Simulation summary

cubic RhLiRb2Br6 (Fm-3m) / HSE06, on r²SCAN+rVV10's cells / pressure derivative of the HSE06 energy gap -18.2 meV per GPa
tetragonal AlBe2CuSe4 (I-4) / HSE06, on r²SCAN's cells / pressure derivative of the HSE06 energy gap -20.1 meV per GPa
K2Ba4S5 (P2/m) / HSE06, on r²SCAN+rVV10's cells / pressure derivative of the HSE06 energy gap -17.7 meV per GPa